* Li2PdBr6 (P-31m), neutral Br-on-Li antisite, 27-atom cell: rVV10 theoretical ε(lowest unoccupied) − ε(highest occupied) 0.000 eV
* In7P6As (Imm2), Ge-for-P substitution (site 3 of 3), substitution level 1/12: HSE06 hybrid DFT theoretical ε(lowest unoccupied) − ε(highest occupied) 0.000 eV
* GeSb2Te4 (Pbam), neutral Te self-interstitial, supercell size: 28 atoms: LDA (VWN) theoretical ε(lowest unoccupied) − ε(highest occupied) 0.000 eV
* GeSb4Se4 (P-3m1), Al substituting for Ge, 14.3% Al: HSE06 hybrid DFT theoretical ε(lowest unoccupied) − ε(highest occupied) 0.000 eV
* SnSiGe2 (P-4m2), Sb-for-Sn substitution (site 1 of 2), 12.5% Sb doping: DFT (PBEsol) theoretical ε(lowest unoccupied) − ε(highest occupied) 0.000 eV
* CsZn4P3 (P4/mmm), K substituting for Cs, 1 in 4: vdW-DF3-opt1 theoretical ε(lowest unoccupied) − ε(highest occupied) 0.000 eV
* SrCaAg2As2 (P-3m1): DFT (PBEsol) theoretical ε(lowest unoccupied) − ε(highest occupied) 0.000 eV
* Li2CrF6 (P4_2/mnm): PBE0 theoretical ε(lowest unoccupied) − ε(highest occupied) 3.920 eV, largest on-site spin moment 1.732 Bohr magnetons
* NaCl-type SnSe, Mo-for-Sn substitution, substitution level 1/16: HSE06 hybrid DFT (remark: doubtful: the moment doesn't fit the electron count, so bands are partly filled on this k-mesh) theoretical ε(lowest unoccupied) − ε(highest occupied) 0.000 eV, total magnetic moment per cell 3 Bohr magnetons, largest on-site spin moment 2.672 Bohr magnetons
* stannite-type Cu2CdSnTe4, Ge-for-Cd substitution, substitution level 1/4: DFT (PBEsol) theoretical ε(lowest unoccupied) − ε(highest occupied) 0.000 eV
* Hg3Se2Te (Pmm2): DFT (PBEsol) theoretical ε(lowest unoccupied) − ε(highest occupied) 0.000 eV
* CdHgZnTe3 (P3m1): DFT (PBEsol) theoretical ε(lowest unoccupied) − ε(highest occupied) 0.090 eV
* galena (PbS) (Fm-3m), Ir-for-Pb substitution, substitution level 1/16: HSE06 hybrid DFT theoretical ε(lowest unoccupied) − ε(highest occupied) 0.000 eV, largest on-site spin moment 0.278 Bohr magnetons
* Te (P3_121), Be at a substitutional site, 11.1% Be doping: DFT-LDA theoretical ε(lowest unoccupied) − ε(highest occupied) 0.000 eV
* CdZn3S3Te (Cm): DFT-LDA theoretical ε(lowest unoccupied) − ε(highest occupied) 0.084 eV
* Ga7As4Sb3 (P1), Se-for-Sb substitution (site 1 of 3), substitution level 1/6: HSE06 hybrid DFT theoretical ε(lowest unoccupied) − ε(highest occupied) 0.000 eV
* In4AlPAs4 (Cm): DFT (PBEsol) theoretical ε(lowest unoccupied) − ε(highest occupied) 0.171 eV
* Mo4S3SeTe4 (P3m1), Br-for-Te substitution (site 1 of 4), substitution level 1/12: vdW-DF2 theoretical ε(lowest unoccupied) − ε(highest occupied) 0.000 eV
* ZrTiI4, neutral I vacancy (site 2 of 4) in a sheet, supercell size: 36 atoms: HSE06 hybrid DFT theoretical ε(lowest unoccupied) − ε(highest occupied) 0.853 eV, total magnetic moment per cell 1 Bohr magnetons, largest on-site spin moment 1.402 Bohr magnetons
* stannite-type Cu2ZnGeSe4, Au-for-Ge substitution, substitution level 1/4: DFT (PBEsol) (remark: doubtful: a missing or small moment may come from starting with too little spin, or none) theoretical ε(lowest unoccupied) − ε(highest occupied) 0.000 eV
* Hg4STe3 (P-4m2), Sb substituting for Te (site 2 of 2), 8.33% Sb: DFT (PBEsol) theoretical ε(lowest unoccupied) − ε(highest occupied) 0.000 eV
* SrLaAgSTe2 (Cmcm), Sb-for-Te substitution, substitution level 1/12: r2SCAN meta-GGA theoretical ε(lowest unoccupied) − ε(highest occupied) 0.000 eV
* Sr6PdNi (P-31c), Pt-for-Pd substitution, substitution level 1/4: HSE06 hybrid DFT theoretical ε(lowest unoccupied) − ε(highest occupied) 0.000 eV, largest on-site spin moment 0.225 Bohr magnetons
* orthorhombic FeSi2, Bi-for-Si substitution (site 1 of 2), substitution level 1/16: r2SCAN meta-GGA theoretical ε(lowest unoccupied) − ε(highest occupied) 0.175 eV
* In8Te2Se3S3 (Pm), Ga-for-In substitution (site 3 of 8), substitution level 1/16: rVV10 theoretical ε(lowest unoccupied) − ε(highest occupied) 0.073 eV
* OsGa2 (Fddd), neutral Os vacancy, supercell size: 36 atoms: AM05 theoretical ε(lowest unoccupied) − ε(highest occupied) 0.000 eV
* stannite Cu2HgGeTe4 (I-42m), Tl substituting for Hg, 1 in 4: DFT (PBEsol) theoretical ε(lowest unoccupied) − ε(highest occupied) 0.000 eV
* TiS3 (P2_1/m), Al-for-Ti substitution, substitution level 1/8: rVV10 theoretical ε(lowest unoccupied) − ε(highest occupied) 0.000 eV
* TaNb7P8 (Amm2): SCAN+rVV10 theoretical ε(lowest unoccupied) − ε(highest occupied) 0.000 eV
* In4NPAs2 (Pmm2), Al substituting for In (next to 1 N), 1 in 16: r2SCAN meta-GGA theoretical ε(lowest unoccupied) − ε(highest occupied) 0.000 eV
* Ge2Si (P2_1), neutral Si vacancy (site 1 of 2), supercell size: 24 atoms: DSH (remark: doubtful) theoretical ε(lowest unoccupied) − ε(highest occupied) 0.061 eV
* atokite (Pd3Sn), Ni-for-Pd substitution, 2.08% Ni doping: r2SCAN meta-GGA theoretical ε(lowest unoccupied) − ε(highest occupied) 0.000 eV